First-principles data

The (10-10) surface of Ti6PtGe2 (P-62m) (6.2 Å film) was studied in HSE06, where its density of states within about 0.2 eV of the Fermi level equals 0.828 states/eV per atom.
Within AM05, a neutral H interstitial in La2CoZnBi (P4/mmm) (30-atom cell, from the pure elements) (remark: doubtful: it includes the strain energy of another functional's geometry) is found to have a defect formation energy of 0.23 eV.
Within r2SCAN, a neutral N vacancy in MgNSc3 (Pm-3m) (35-atom cell) is found to have a density of states within about 0.4 eV of the Fermi level of 0.785 states/eV per atom.
Within r2SCAN, Sr3Zn11 (Immm) is found to have a density of states within about 0.4 eV of the Fermi level of 0.383 states/eV per atom, a shear modulus (Hill average) of 26.21 GPa, a Young's modulus (Hill average) of 67.55 GPa and a Poisson's ratio (Hill average) of 0.289.
Mo3Nb2Ta (P4/mmm) was studied in SevenNet-0 (machine-learned potential), where its bulk modulus equals 229 GPa.
The (001) surface of MnP-type FeAs (Pnma) (11.8 Å film) was studied in r2SCAN (remark: not the ground state; doubtful), where its work function equals 4.91 eV.
Within HSE06, Mg replacing Si in silica (SiO2) (I-42d) (1 in 16) (remark: doubtful: it includes the strain energy of another functional's geometry) is found to have a substitution energy of 7.86 eV.
Within r2SCAN, the (101) surface of Ta2Rh (I4/mcm) (11.9 Å film) is found to have a density of states within about 0.2 eV of the Fermi level of 0.895 states/eV per atom.
Within r2SCAN, the (100) surface of SrIrCoB2 (I-4m2) (7.5 Å film) (remark: doubtful) is found to have a density of states within about 0.2 eV of the Fermi level of 0.376 states/eV per atom.
Within AM05, As replacing Sn in AlLa9Sn2 (P4/mmm) (1 in 4) is found to have a density of states within about 0.4 eV of the Fermi level of 1.208 states/eV per atom.
Within r2SCAN+D3(BJ), Pt5Se7Te3 (Cm) is found to have a density of states within about 0.4 eV of the Fermi level of 0.282 states/eV per atom.
Within BEEF-vdW, Pt substituting for Pd (next to 8 Pd, 1 Ru and 5 Ti) in Ti3RuPd4 (P4/mmm) (1 in 16) (remark: doubtful: it includes the strain energy of another functional's geometry) is found to have a substitution energy of -0.49 eV.
the Ca2Pt2Sn(1 0 0) surface (Immm) (6.7 Å film) was studied in r2SCAN+SOC, where its work function equals 3.40 eV.
Within SCAN, a neutral Sb vacancy in As3In4Sb (P-4m2) (32-atom cell) is found to have a calculated gap between filled and empty levels of 0.000 eV.
the CoCr2(1 0 1) surface (I4/mmm) (9.4 Å film) was studied in LDA, where its work function equals 4.84 eV.
Within r2SCAN, As2GeMg2P2Si (C2) (remark: doubtful: two programs disagree under PBEsol) is found to have a mean electron mass of 0.62 m_e.